Calculated properties

| Formula | Symmetry | System | Method | Remark | Isotropic ¹⁴N hyperfine coupling a [MHz] | Axial ¹⁴N hyperfine coupling b (A∥ = a + 2b) [MHz] | Quadrupole coupling eQVzz/h of ¹⁴N [MHz] | Net spin on the atom (in its Voronoi cell) [electrons] |
|---|---|---|---|---|---|---|---|---|
| wurtzite AlN | P63mc | Ru on Al's site, charge -1, spin 1, about C3v symmetry, nucleus: N with 3 Al at 1.86 Å and 1 Ru at 2.13 Å, 2.13 Å from the atom with the most spin | PBEsol on HSE06 geometries | the ground state is unsure | -1.04 | -0.54 | 1.94 | 0.022 |
| wurtzite gallium(III) nitride | P63mc | Sc_Ga–v_N pair, charge -1, spin 1, about Cs symmetry, nucleus: N with 4 Ga at 1.92 to 2.00 Å, 3.64 Å from the atom with the most spin, mean of 4 alike | DD-PBE0 on HSE06 geometries | the ground state is unsure | 16.6 | 1.58 | -0.18 | 0.073 |